Q: What does HSE06@PBE give for a sheet of MoS2 (+2.4% biaxial strain in its plane)?
A: The ionization potential is 5.93 eV.

Q: What does DFT-PBEsol give for ScMnNi2P2 (Pmn2_1, #31) (biaxially strained by +1% in the (001) plane)?
A: The longest distance from Sc to its first shell of neighbours is 2.845 Å and the strain normal to the (001) plane is -0.661 %.

Q: What does SevenNet-l3i5 (machine-learned potential) give for CrMoC2 (Pmm2, #25)?
A: The shear modulus (Hill average) is 169.5 GPa, the Young's modulus (Hill average) is 445.6 GPa, the Poisson's ratio (Hill average) is 0.315, the longitudinal speed of sound in a polycrystal is 9.125 km/s, the transverse speed of sound in a polycrystal is 4.744 km/s and the elastic Debye temperature is 746.8 K.

Q: What does DFT (LDA) give for NbW2Mo3S6Se6 (P-62m, #189) (remark: doubtful)?
A: The density of states within about 0.4 eV of the Fermi level is 0.197 states/eV per atom.

Q: What does DFT (LDA) give for CdPbSe2 (P4mm) (remark: without LO-TO splitting)?
A: The highest zone-center phonon is 203 cm-1.

Q: What does PET-OMat-S+D3(BJ) (machine-learned potential) give for Ga4Te2SeS (P3m1, #156)?
A: The elastic constant C44 is 8.99 GPa.

Q: What does DFT-PBEsol give for Ge4N4OS (Cm, #8)?
A: The electron effective mass is 0.29 m_e.

Task: estimate the DFT-PBE result for SbIn2Bi3 (P-6m2, #187) (biaxially strained by +3% in the (10-10) plane).
Answer: mean in-plane stress, positive in tension 0.910 GPa

Task: estimate the rev-vdW-DF2 result for KBiO2 (R-3m, #166).
Answer: theoretical band gap 0.93 eV

Task: estimate the DFT-PBEsol result for InS (Fm-3m, #225).
Answer: density of states within about 0.2 eV of the Fermi level 0.485 states/eV per atom

Task: estimate the DFT-PBE result for IrOS (Cmmm, #65).
Answer: volume 14.0 Å³/atom

Q: What does rVV10 give for HfSSe (Cm, #8)?
A: The shear modulus (Hill average) is 23.78 GPa and the Young's modulus (Hill average) is 58.74 GPa.